Task: estimate the r²SCAN+rVV10 result for the niobium carbide (100) (Fm-3m)/beryllium aluminate (100) (Pnma) interface, fit 2.
Answer: closest atomic contact across the interface 2.08 Å and interface dipole potential -0.291 eV

Task: estimate the r²SCAN+rVV10 result for the copper diselenide (010) (Pnnm)/tin dioxide (101) (P4<sub>2</sub>/mnm) interface.
Answer: closest atomic contact across the interface 1.83 Å and interface dipole potential -0.821 eV

Task: estimate the HSE06 with r²SCAN's spin-orbit shift result for 1L-calcium hydroxide/1L-hafnium disulfide.
Answer: computed E<sub>g</sub>(bottom layer) 2.01 eV and computed E<sub>g</sub>(top layer) 5.13 eV

Q: What does r²SCAN+rVV10 with HSE06 band edges give for an aluminum(111) (Fm-3m) contact to SrBi<sub>2</sub>O<sub>4</sub>(100) (C2/m) (remark: this method failed a lab check: a barrier's change between two metals on one substrate)?
A: The n-type barrier height is 0.921 eV and the p-type barrier height is 2.61 eV.

Task: estimate the dielectric-dependent PBE0 result for the 4H-SiC/amorphous Mg<sub>0.5</sub>Y<sub>0.5</sub>O<sub>1.07</sub>N<sub>0.12</sub> interface (remark: a learned potential made the glass).
Answer: computed E<sub>g</sub> of the dielectric 4.39 eV

Task: estimate the a dielectric-dependent hybrid+SOC result for KTa0.25Nb0.75O3/BaTiO3 on KNbO3(001) (remark: this method failed a lab check: barrier for electrons).
Answer: CBO (second layer relative to the first layer) 0.356 eV

Task: estimate the r²SCAN+rVV10 with HSE06 band edges result for Pnma Sr3GeO(100) on Pm-3m BaSnO3(110).
Answer: VBO (film relative to the substrate) 3.34 eV and CBO (film relative to the substrate) 1.42 eV

Q: What does r²SCAN+rVV10 with HSE06 band edges give for Pm-3m ErMg(110) on Pnma GeS(001) (remark: this method failed a lab check: a barrier's change between two metals on one substrate; 4f levels left out)?
A: The n-type barrier height is 1.31 eV and the p-type barrier height is 0.376 eV.